Simulation summary

4H-silicon carbide, native C interstitial complexed with antisite C on the Si sublattice, most stable geometry for each charge state by HSE (remark: the spin is unsure; not checked against measurements) => thermodynamic transition level ε(+1/0) relative to the valence band maximum at a hydrostatic volumetric strain of -1.5% 1.634 eV, thermodynamic transition level ε(+1/0) relative to the valence band maximum at a hydrostatic volumetric strain of +1.5% 1.605 eV, ε(+1/0) − E_VBM at -2% biaxial (001) strain 1.544 eV, ε(+1/0) − E_VBM at +2% biaxial (001) strain 1.519 eV, defect level E(+1/0) − Ev in the most stable orientation, uniaxially stressed along [100] to -1% strain 1.546 eV, defect level E(+1/0) − Ev in the most stable orientation, uniaxially stressed along [100] to +1% strain 1.578 eV